Crystal & Space group & System & Theory & Remark & Work function [eV] \\
\hline
MoWGe4 & - & (110) slab, about 9 Å thick, with Ta for the outermost Mo & PBEsol & - & 4.30 \\
PdVNb6 & I4/mmm & (100)-oriented surface, 4.6 Å film & SG4 & - & 4.23 \\
AlNiScN & P4/nmm & (101)-oriented surface, 9.4 Å film & r2SCAN & - & 3.67 \\
TaZrC2 & Pmmn & (010)-oriented surface, 9.1 Å film & mBEEF & - & 3.57 \\
Ir6NiGa5 & - & (001) film, about 13 Å thick ({110} on the underlying cubic axes), with Al for the outermost Ga & PBEsol & - & 5.19 \\
CuPd2Sc & - & (100) slab, about 10 Å thick ({110} on the underlying tetragonal axes), with Mn for the outermost Cu & r2SCAN & - & 4.03 \\
AlNi4 & - & (001) slab, about 7 Å thick, with Mo for the outermost Al & HSE06 & - & 4.65 \\
Al8CuRh2 & C2/m & (010)-oriented surface, 6.8 Å film & r2SCAN & - & 4.41 \\
MoV2CrN4 & P3m1 & (11-20)-oriented surface, 5.5 Å film & PBEsol & - & 4.07 \\
AlIn5As3Sb3 & Amm2 & (110)-oriented surface, 8.2 Å film & HSE06 & - & 4.16 \\
In2Y3La & - & (110) slab, about 9 Å thick ({10-10} on the underlying hexagonal axes), with Pb for the outermost In & HSEsol & - & 3.51 \\
AlGa2LaMg & I-4m2 & (100)-oriented surface, 10.8 Å film & PBEsol & - & 3.92 \\
MoWNb & I4mm & (100)-oriented surface, 11.1 Å film & r2SCAN+SOC & - & 4.06 \\
BaSr & - & (001) film, about 10 Å thick, with Cs for the outermost Ba & PBEsol & - & 2.17 \\
TaCoNi2 & - & (100) film, about 7 Å thick & r2SCAN & - & 4.53 \\
CoLaSb2 & P4/nmm & (100)-oriented surface, 6.5 Å film & HSE06 & - & 4.01 \\
TaSe2 & - & Cl incorporated on the Se sublattice (Cl_Se) in a sheet, 1 in 24 & PBEsol & - & 5.39 \\
Sn6InCu3Au2 & P-3m1 & (10-10)-oriented surface, 7.4 Å film & HSE12 & - & 4.50 \\
Zr4HfN & P-1 & (110)-oriented surface, 3.7 Å film & PBEsol & - & 3.53 \\
Zn2Ni3W & P4/mmm & (101)-oriented surface, 7.7 Å film & r2SCAN+SOC & - & 4.46 \\
YNi4Sn6 & I-42m & (001) surface, 4.6 Å film & HSE12s & - & 4.37 \\
Ba2P & Fd-3m & (001)-oriented surface, 13.1 Å film & PBEsol+D3(BJ)-ATM & - & 2.33 \\
AlZn2AgSc4 & R-3m & (10-10)-oriented surface, 4.1 Å film & r2SCAN & - & 3.49 \\
CmPd3 & - & (111) slab, about 7 Å thick, with Zr for the outermost Cm & PBEsol & - & 4.85 \\
WCr & - & (001) film, about 12 Å thick, with Mo for the outermost W & LDA & - & 4.34 \\
Fe2EuP2 & I4/mmm & (101)-oriented surface, 3.5 Å film & HSE06 & doubtful & 4.57 \\
Al3IrLa & I4mm & (100)-oriented surface, 8.6 Å film & BLYP & - & 3.46 \\
AlZnRhIr & F-43m & (110)-oriented surface, 6.3 Å film & r2SCAN+SOC & - & 4.85 \\
Ti8In & I4/mmm & (001) surface, 3.9 Å film & r2SCAN+rVV10 & - & 3.79 \\
InAu2 & I4/mcm & (101)-oriented surface, 11.4 Å film & GAM & - & 4.35 \\
Rh2BaB2 & I4/mmm & (101)-oriented surface, 7.3 Å film & r2SCAN & - & 3.86 \\
Pt3Si & C2/m & (010) surface, 11.7 Å film & PBEsol & - & 5.27 \\